r²SCAN + SOC gives RbAuThSe3 (Cmcm) a valence-band spin splitting of 0.00 meV, a valence-band linear Rashba/Dresselhaus spin-splitting coefficient of 0.00 eV Å, a SOC-induced conduction-band spin splitting of 0.00 meV and a spin-splitting strength α in the conduction band of 0.00 eV Å.
r²SCAN + SOC gives KZn2(HPO4)(PO4) (P-1) a valence-band spin splitting of 0.00 meV, a valence-band linear Rashba/Dresselhaus spin-splitting coefficient of 0.00 eV Å, a SOC-induced conduction-band spin splitting of 0.00 meV and a spin-splitting strength α in the conduction band of 0.00 eV Å.
r²SCAN + SOC gives tetragonal SnFr2BrCl5 (I4mm, #107) a valence-band spin splitting of 0.00 meV and a SOC-induced conduction-band spin splitting of 0.00 meV.
r²SCAN + SOC gives monoclinic sulfur (Cc, #9) a valence-band spin splitting of 0.00 meV and a SOC-induced conduction-band spin splitting of 4 meV.
r²SCAN + SOC predicts that monoclinic PaLiNa2Se4 (P2/m, #10) has a valence-band spin splitting of 0.00 meV, a valence-band linear Rashba/Dresselhaus spin-splitting coefficient of 0.00 eV Å, a SOC-induced conduction-band spin splitting of 0.00 meV and a spin-splitting strength α in the conduction band of 0.00 eV Å.
r²SCAN + SOC gives trigonal C6H6IN (P32, #145) a valence-band spin splitting of 2 meV and a SOC-induced conduction-band spin splitting of 17 meV.
r²SCAN + SOC predicts that tetragonal SnTl2Cl2F2 (I4/mmm, #139) has a valence-band spin splitting of 0.00 meV, a valence-band linear Rashba/Dresselhaus spin-splitting coefficient of 0.00 eV Å, a SOC-induced conduction-band spin splitting of 0.00 meV and a spin-splitting strength α in the conduction band of 0.00 eV Å.
r²SCAN + SOC gives tetragonal tribarium silicate (I4/mcm, #140) a valence-band spin splitting of 0.00 meV, a valence-band linear Rashba/Dresselhaus spin-splitting coefficient of 0.00 eV Å, a SOC-induced conduction-band spin splitting of 0.00 meV and a spin-splitting strength α in the conduction band of 0.00 eV Å.
r²SCAN + SOC gives rhombohedral Ag8SF6 (R-3, #148) a valence-band spin splitting of 0.00 meV, a valence-band linear Rashba/Dresselhaus spin-splitting coefficient of 0.00 eV Å, a SOC-induced conduction-band spin splitting of 0.00 meV and a spin-splitting strength α in the conduction band of 0.00 eV Å.
r²SCAN + SOC predicts that monoclinic BYF (C2/m, #12) has a valence-band spin splitting of 0.00 meV, a valence-band linear Rashba/Dresselhaus spin-splitting coefficient of 0.00 eV Å, a SOC-induced conduction-band spin splitting of 0.00 meV and a spin-splitting strength α in the conduction band of 0.00 eV Å.
r²SCAN + SOC predicts that tetragonal ULi4S5 (I4/m, #87) has a valence-band spin splitting of 0.00 meV, a valence-band linear Rashba/Dresselhaus spin-splitting coefficient of 0.00 eV Å, a SOC-induced conduction-band spin splitting of 0.00 meV and a spin-splitting strength α in the conduction band of 0.00 eV Å.
r²SCAN + SOC gives monoclinic AlSr2GeAs (P21/m, #11) a valence-band spin splitting of 0.00 meV, a valence-band linear Rashba/Dresselhaus spin-splitting coefficient of 0.00 eV Å, a SOC-induced conduction-band spin splitting of 0.00 meV and a spin-splitting strength α in the conduction band of 0.00 eV Å.
r²SCAN + SOC gives monoclinic CdCuNaSe2 (P2/c, #13) a valence-band spin splitting of 0.00 meV, a valence-band linear Rashba/Dresselhaus spin-splitting coefficient of 0.00 eV Å, a SOC-induced conduction-band spin splitting of 0.00 meV and a spin-splitting strength α in the conduction band of 0.00 eV Å.
r²SCAN + SOC gives triclinic C17H15BrO4 (P-1, #2) a valence-band spin splitting of 0.00 meV, a valence-band linear Rashba/Dresselhaus spin-splitting coefficient of 0.00 eV Å, a SOC-induced conduction-band spin splitting of 0.00 meV and a spin-splitting strength α in the conduction band of 0.00 eV Å.
r²SCAN + SOC predicts that hexagonal W2SeS3 (P-6m2, #187) has a valence-band spin splitting of 420 meV and a SOC-induced conduction-band spin splitting of 3 meV.
r²SCAN + SOC gives rhombohedral BiLi2NaBr6 (R3, #146) a valence-band spin splitting of 120 meV, a SOC-induced conduction-band spin splitting of 58 meV and a spin-splitting strength α in the conduction band of 0.27 eV Å.